Calculated properties

We ran r²SCAN on Ir1 Ru1 Y1 in Imma and found that its cohesive energy with spin-orbit coupling is 6.13 eV/atom.
When Au5 Ga1 Pd2 in Pbam is calculated with r²SCAN, the unscreened plasma energy of free electrons is 5.11 eV, the least unscreened plasma energy over polarisations is 4.56 eV, the plasmonic quality −ε1/ε2 at 633 nm is 0.62, the sunlight absorbed by an opaque piece is 31 %, the daylight through a 10 nm film is 32 % and the width of hyperbolic range is 0.00 eV.